DFT results

crystal	case	functional	remark	result
dried amorphous SiO<sub>2</sub> with 1.4 × 10¹⁴ free OH/cm² and strained, exposed surface Si	H2 adsorbed on a full inhibitor layer of aniline (bound by aniline → C6H6N* + H*; 1.4 per nm²), 1.45 nm² cell	transition-state theory on HSE06-D3(BJ)//r2SCAN+rVV10	r2SCAN+rVV10 missed its lab check on layers' densities and losses; one patch of a glass that a learned potential made; the slab has a lower form	log10 of the rate constant of molecular desorption in s⁻¹ (450 °C) 13.1
bare Cu(111)	bis(cyclopentadienyl)dimethylhafnium adsorbed on a full inhibitor layer of aniline (bound by aniline → C6H6N* + ½ H2; 5.4 per nm²), less one molecule per cell,, 1.48 nm² cell	transition-state theory on optB88-vdW//r2SCAN+rVV10	not checked against measurements; with estimated vibrations	log10 of the rate constant of molecular desorption in s⁻¹ (150 °C) 10.2; log10 of the rate constant of molecular desorption in s⁻¹ (250 °C) 11.6; log10 of the rate constant of molecular desorption in s⁻¹ (350 °C) 12.6